r²SCAN+rVV10//rev-vdW-DF2 run on reaction AlH2(N(CH3)2)* → AlH2* + N(CH3)2* on Al/Cu-terminated θ-CuAl2(101) (remark: this method puts whole depositions too far uphill) finished: reaction energy (each species adsorbed separately) = 0.39 eV
HISS + transition-state theory with r²SCAN prefactors run on H interstitial in 2:1:2 (In:Ga:Zn) amorphous In-Ga-Zn oxide, 161-atom supercell, sample 7 (remark: a learned potential made the glass; the activation energy is too high, to judge by measurements) finished: log10 of the defect's diffusivity in cm²/s (charge +1, at 100 °C) = -20.3, log10 of the defect's diffusivity in cm²/s (charge +1, at 200 °C) = -16.1, log10 of the defect's diffusivity in cm²/s (charge +1, at 300 °C) = -13.4, log10 of the defect's diffusivity in cm²/s (charge +1, at 400 °C) = -11.6
HSE06 ΔSCF on r²SCAN+rVV10 geometries run on bare (010) face of beta-Ga2O3, C atom (in CHO2; bonded to H and 2 O) of reacted HCOOH (split into CHO2 (on Ga) and H (on O)), adsorption density 0.73 nm⁻² (remark: its lab check passed, but had no case like this; the surface is metastable, as it has a lower form; other products may be lower; less sure, as electrons probably drifted into a level that the hole pulls down) finished: core-level C 1s binding energy (from the vacuum level of the adsorbate-free surface, calibrated to one measured line) = 295.49 eV
r²SCAN+rVV10//rev-vdW-DF2 run on MoF6 adsorbed on Si-terminated Mo3Si(110) precovered with 5.2 I per nm², 1.35 nm² cell (remark: the same calculation in rev-vdW-DF2 missed its lab check on clean surfaces) finished: adsorption energy (negative if bound) = -2.19 eV, change in adsorption energy from the clean surface (positive if weaker) = 0.40 eV
HSE06 on r²SCAN+rVV10 geometries run on γ-InSe (R3m) with Br on 3.12% of the Se sites (5.3×10²⁰ cm⁻³), bulk layered crystal, periodic array of neutral dopants, site beside 3 In (in its layer's upper half, along z), at the undoped r2SCAN+rVV10 lattice, site symmetry 3m, no spin-orbit coupling (remark: not checked against measurements; another form is close in energy, and other methods may prefer it) finished: number of free electrons per dopant = 1
LAK on r²SCAN geometries run on a-InGaZnO (In:Ga:Zn = 1:2:1), O atom (bonded to 2 In, 1 Ga and 1 Zn; to 2 In and 2 Ga without the defect; 2.42 Å from the defect) at an O vacancy (charge 0; the missing O was bonded to 1 In and 2 Zn; nearest metals Zn at 1.6 Å, In at 1.6 Å, Zn at 1.9 Å, Ga at 3.4 Å and Ga at 3.6 Å) (remark: such values missed their lab check; a learned potential made the glass) finished: quadrupole coupling C_Q of ¹⁷O = 2.96 MHz
hybrid DFT (HSE06) run on interstitial H near the interface of Si3N4 on the polar faces of Al0.25Ga0.75N, 0.1 Å into the amorphous Si3N4 from interface 2, the N face, (000-1), of Al0.25Ga0.75N against Si3N4, bonded to 1 N at charge +1, bonded to 1 Si at charge -1, Fermi level at the VBM of Al0.25Ga0.75N, against H2 molecules (remark: one site in one model; the H stays a proton, with its electrons on the stack's own atoms; not checked against measurements) finished: formation energy (charge 0) = 1.54 eV
r²SCAN with semicore states run on amorphous indium-zinc oxide (2:1 In:Zn), O atom (bonded to 3 In and 1 Zn at 2.08 to 2.24 Å), defect-free quenched configuration #5 (remark: such values missed their lab check; a learned potential made the glass; the sign means little, as η is near 1) finished: quadrupole coupling C_Q of ¹⁷O = -2.11 MHz
hybrid DFT (HSE06) run on monoclinic ZrO2 in P21/c, Tc on Zr's site, net spin 1 μB at charge +2 and 2 μB at charge +1 (remark: the host also self-traps holes; such barriers missed their lab check, and real ones can be far lower) finished: classical capture barrier from the configuration-coordinate curves (hole capture at charge +1) = 0.02 eV, Marcus capture barrier (hole capture at charge +1) = 0.01 eV
HSE06//r²SCAN+rVV10 run on rearranged amorphous SiO2 with free OH groups after adsorption of 0.7 HF/nm², reaction HF(g) → HF(surface, split or whole), simulation cell with a 1.45 nm² cross-section parallel to the surface (remark: not checked against measurements; a rebuilt layer, which a real surface needn't reach; its edge-sharing tetrahedra may be unusually reactive; one patch of a glass that a learned potential made) finished: mean reaction energy (from zero up to this coverage) = -2.54 eV
HSE06 ΔSCF on r²SCAN+rVV10 geometries run on bare alpha-Al2O3 (0001), I atom (bonded to Ti, and to Al of the surface; I-Ti 2.88 Å, I-surface Al 2.61 Å) of intact adsorbed TiI4, adsorption density 0.73 nm⁻² (remark: not checked against measurements; partly dissociated, with a bond stretched by over 18%; at best metastable, as a reacted form is lower) finished: core-level I 3d5/2 binding-energy shift (relative to I bonded to Ti in gaseous titanium tetraiodide) = -1.02 eV
r²SCAN + transition-state theory with a kT/h prefactor run on V_O close to the interface in SiO2/Si(001) model 3, 0.1 Å into the amorphous SiO2 from interface 1, total charge +1, reaction: Si-H-Si → Si-Si + H on a nearby anion (remark: one path at one site in one model; more than one step, with one saddle converged; not checked against measurements) finished: log10 of the zero-point-corrected forward rate per second (at 125 °C) = -9.5, log10 of the zero-point-corrected forward rate per second (at 400 °C) = -0.1, log10 of the zero-point-corrected reverse rate per second (at 125 °C) = 1.7, log10 of the zero-point-corrected reverse rate per second (at 400 °C) = 6.5